Computed values

amorphous indium gallium oxide with an atomic In:Ga ratio of 1:1, In atom (with a share of the trapped electrons; neighbours O at 2.08, 2.10, 2.12 and 2.19 Å; nearest metal In at 3.00 Å; 1.97 Å from the defect) at an O vacancy (charge 0; the missing O was bonded to 3 In and 1 Ga; nearest metals In at 1.6 Å, In at 2.0 Å, Ga at 2.4 Å, In at 2.4 Å and In at 3.7 Å) by DFT (r2SCAN) (remark: a learned potential made the glass) => sphere-projected s population difference for the same atom (defective minus defect-free) 0.04
m-zirconium dioxide, Mg_Zr–Nb_Zr pair, lowest-energy configuration for each charge state by hybrid DFT (HSE06) (remark: the supercell may bias an open shell's anisotropy; not checked against measurements) => change in defect formation energy at -1.5% volumetric strain under hydrostatic deformation, charge state -2, Fermi level at the VBM -12 meV, change in defect formation energy at +1.5% volumetric strain under hydrostatic deformation, charge state -2, Fermi level at the VBM 44 meV, formation energy at -2% (001) biaxial strain relative to the unstrained crystal, charge state -2, Fermi level at the valence band maximum 79 meV, formation energy at +2% (001) biaxial strain relative to the unstrained crystal, charge state -2, Fermi level at the valence band maximum -48 meV, change in defect formation energy at -1% strain under uniaxial stress along [100], charge state -2, Fermi level at the VBM 60 meV, change in defect formation energy at +1% strain under uniaxial stress along [100], charge state -2, Fermi level at the VBM -62 meV
V_O defect in the vicinity of the interface between a-Al₂O₃ and the (001) surface of SnO, 2.7 Å into the amorphous Al2O3 from interface 1, total charge 0, reaction: the O vacancy + H2 → 2 H on its cations by HSE06+D3(BJ) + transition-state theory with a kT/h prefactor (remark: one path at one site in one model; not checked against measurements) => lg(k_f/s⁻¹), ZPE-corrected, at 125 °C 6.5, lg(k_f/s⁻¹), ZPE-corrected, at 400 °C 9.4
amorphous Si₂N₂O network, reaction Si-N + CH3OH → Si-OCH3 + H-N of one molecule with one Si-N bond, bond selected as typical, Si–N distance 1.72 Å, first shell of 4 N for the attacked Si and 3 Si for the leaving N, Si–N–Si angles involving the bond 118°, 128° by r²SCAN+rVV10 (remark: a learned potential made the glass) => calculated E_LUMO − E_HOMO at Γ for the starting cell without the molecule 3.21 eV, calculated Γ-point electronic gap of the cell in the initial state (molecule in place, not yet reacted) 3.41 eV
β-Si₃N₄(0001) with NH₂ and NH coverages of 6.0 and 6.0 nm⁻², band of the antisymmetric C-H stretch of CH2 bonded to C and Ru (2 modes per cell) at the reacting site after the step Ru(dmbd)(CO)3 → Ru(dmbd)(CO)2* + CO (dmbd = 2,3-dimethylbutadiene), lateral cell size 1.5 nm² by DFT (PBEsol) (remark: not checked against measurements; the product may have lower forms) => IR intensity per cell with the field normal to the surface 2.3 km/mol
hfac* + CH₃OH* → Hhfac* + CH₃O* on Ir(211), Hhfac: hexafluoroacetylacetone (enol), hfac: hexafluoroacetylacetonate by harmonic transition-state theory on r²SCAN+rVV10//rev-vdW-DF2 (remark: the same calculation in rev-vdW-DF2 missed its lab check on barriers) => log10 of the forward rate constant in s⁻¹ at 200 °C, per site at unit coverages 11.0, log10 of the forward rate constant in s⁻¹ at 300 °C, per site at unit coverages 11.0, log10 of the forward rate constant in s⁻¹ at 400 °C, per site at unit coverages 11.1, log10(k_rev/s⁻¹) at 300 °C, per site at unit coverages 8.1
shorted MFM stack of RuAl(110)/o-Hf₀.₅Zr₀.₅O₂(001) (Pca21)/RuAl(110), 8 cation planes thick, ordered alloy, CsCl-type RuAl strained to fit the film, abrupt single-domain model, polarization counted from cubic fluorite, with 1/2 O removed and 1/2 N added for each outermost cation at its top interface, at the top electrode by LDA on r²SCAN+rVV10 geometries (remark: the same calculation in r2SCAN+rVV10 missed its lab check; includes any change in the interface's bonding) => n-type SBH difference between polarization states (away from minus toward the electrode) -0.03 eV
wurtzite ZnO(101̄0) with a hydroxylated surface: terminal OH 3.0 nm⁻², bridging OH 3.0 nm⁻², H₂O 3.0 nm⁻², reaction O-H* + SiH2(NEt2)2 → O-SiH2(NEt2)* + HNEt2 (first ligand exchange), 1.34 nm² slab cell by r²SCAN+rVV10 (remark: this method missed its lab check on barriers; a higher saddle may lie on the way; a lower path may exist; crowded by its periodic images) => activation barrier relative to the adsorbed state 0.30 eV, ΔE‡ measured from the infinitely separated reactants -0.59 eV
cubic ruthenium monosilicide in Pm3̄m, V_Ru⁰ by DFT (r2SCAN) (remark: not checked against measurements) => defect formation energy with the Ru chemical potential set to bulk Ru 1.98 eV
In-Ga-Zn oxide (amorphous, 1:3:2 metal atomic ratio), O atom (bonded to 1 In, 1 Ga and 1 Zn; 2.67 Å from the defect) at an O vacancy holding one H (charge -1; as H on metal; the missing O was bonded to 2 Ga and 1 Zn; nearest metals Ga at 1.5 Å, Ga at 1.7 Å, Zn at 2.3 Å, Ga at 3.2 Å and Ga at 3.3 Å) by LAK on r²SCAN geometries (remark: such values missed their lab check; a learned potential made the glass; metals trap two of the electrons, and in HSE06 such forms are almost never as stable as charge +1) => electric quadrupole coupling constant C_Q of the O-17 nucleus 5.50 MHz
adsorbate-free Ta(110), reaction Cl* + SiMe3* → SiMe3Cl (ligand's removal by a reducing agent's fragment; following SiMe3Cl → SiMe3* + Cl*; the grafted Si is bonded to three Ta of the surface), 1.23 nm² slab cell by rev-vdW-DF2//r²SCAN+rVV10 (remark: not checked against measurements; its electronic state is in doubt) => reverse activation energy from the adsorbed products 0.13 eV
pristine amorphous Al₂O₃ surface, reaction AlCl3(PMe3)2* + 3 H* (on O) → Al vacancy holding 3 H + AlCl3(PMe3)2(g) at a top Al atom (originally bonded to 3 O), lateral cell area of 1.11 nm² by rev-vdW-DF2//r²SCAN+rVV10 (remark: not checked against measurements; a state may be metastable; crowded by its periodic images; one patch of a glass that a learned potential made) => energy cost of releasing the etch product from the surface into the gas phase 1.85 eV
gas-phase abstraction Ta((CH3)3CN)(N(CH3)2)3 + CH3 → Ta((CH3)3CN)(CH3NCH2)(N(CH3)2)2 + CH4 by ωB97X-D3(BJ) => Hirshfeld charge of Ta in the first product 0.68 e, r_C–H (new bond in product 2) 1.10 Å, Mayer bond order of the new C-H bond in the second product 1.00, q(C) (Hirshfeld, second product) -0.17 e
amorphous In-Ga-Zn oxide (In:Ga:Zn = 4:1:1), In atom (bonded to 5 O; 3.08 Å from the defect) at an O vacancy holding one H (charge -1; as H on metal; the missing O was bonded to 3 In; nearest metals In at 2.0 Å, In at 2.1 Å, In at 2.3 Å, In at 3.1 Å and In at 3.3 Å) by DFT (r2SCAN) (remark: such values missed their lab check, which had only other elements; a learned potential made the glass; metals trap two of the electrons, and in HSE06 such forms are almost never as stable as charge +1; includes a lasting rearrangement of the glass) => nuclear quadrupole interaction constant C_Q(¹¹⁵In) 221 MHz, quadrupole asymmetry parameter η 0.54
As vacancy with added H near the interface of Al₂O₃ on cation-terminated In₀.₅Ga₀.₅As(001), d = 7.9 Å into In₀.₅Ga₀.₅As, measured from interface 1 (Al₂O₃ on the upper, cation-terminated (001) face of In₀.₅Ga₀.₅As) by HISS (remark: one site in one model; not checked against measurements) => passivation energy ΔE_pass w.r.t. molecular H₂ at E_F − E_VBM = E_g/2 in In₀.₅Ga₀.₅As (< 0 if exothermic) -0.13 eV
ordered Hf₀.₅Zr₀.₅O₂ in Pc, Al_Hf–Hᵢ pair, polar orthorhombic phase, Hf and Zr in alternate (001) planes, charge -1, spin 1/2, about C1 symmetry, nucleus: O with 2 Hf at 2.03 to 2.16 Å and 1 Zr at 2.12 Å, 3.52 Å from the atom with the most spin by hybrid DFT (HSE06) (remark: this charge is never the stable one) => isotropic hyperfine parameter a for ¹⁷O -20.2 MHz, ¹⁷O anisotropic hfi parameter (A∥ − a)/2 -3.14 MHz, eQV_zz/h at the ¹⁷O nucleus 1.76 MHz, η 0.46, atomic spin population (Voronoi partitioning) 0.046 electrons, atomic s spin population ρ_s (PAW sphere) 0.002 electrons